Computed values

We ran DFT (r2SCAN) on a substitutional Sn impurity at the Sb site (site 2 of 3) in In6PSb5 (#164) (doped with 6.67% tin) (remark: doubtful: the k-mesh, or the interpolation on it, may be too coarse) and found that its DOS within ~0.4 eV of EF is 0.509 states/eV per atom.

We ran GFN1-xTB (tight binding) on a substitutional Sb impurity at the Si site (site 2 of 4) in GeSi4C5 (#160) (substituted fraction x = 1/16) and found that its calculated largest energy gap near the Fermi level is 2.325 eV and its calculated gap between the highest occupied and lowest unoccupied levels is 0.000 eV.

We ran PET-OMat-S (machine-learned potential) on Al6As3PSb2 (C2) and found that its average volume per atom is 25 Å³/atom.

When a 2D slab of SnSSe (#12) (2 ML) is calculated with r²SCAN+D3(BJ) (remark: doubtful), the electron effective mass is 0.34 m₀.

When neutral interstitial Mo in WMoS4 (#187) (24-atom supercell) is calculated with hybrid DFT (HSE06) (remark: doubtful), the total spin magnetic moment of the cell is 0.500 Bohr magnetons and the largest atomic spin magnetic moment is 0.146 Bohr magnetons.

When WMoAl10 (#149) is calculated with DFT (PBEsol), the DOS within ~0.4 eV of EF is 0.200 states/eV per atom.

When a substitutional As impurity at the Si site in V6GaSi (#200) (substituted fraction x = 1/4) is calculated with DFT (PBE), the unit-cell parameter a is 4.749 Å, the average bond length at the dopant site (12 nearest neighbors) is 2.669 Å and the volumetric strain based on volume per atom is 0.325 %.

When Pt3Se4Te2 (#156) is calculated with PBE+D3(BJ), the unit-cell parameter a is 3.877 Å and the lattice constant c is 14.60 Å.

We ran DFT (PBE) on a substitutional In impurity at the Si site (site 2 of 3) in Ge11Si3 (#8) (substituted fraction x = 1/9) (remark: doubtful) and found that its ΔE_sub is 0.5 eV.

We ran EAM (force field) on a (110)-oriented PtNiCu2 surface (#25) (8.5 Å slab) and found that its surface energy γ is 2.1 J/m².

We ran SevenNet-0 (machine-learned potential) on AuAsO3 (C2/c) and found that its formation energy is -0.7 eV atom⁻¹.

We ran PBE+rVV10L+U on a neutral F interstitial in CoV2O6 (C2/m) (27-atom cell) and found that its total spin magnetic moment of the cell is 10 Bohr magnetons and its largest atomic spin magnetic moment is 3.175 Bohr magnetons.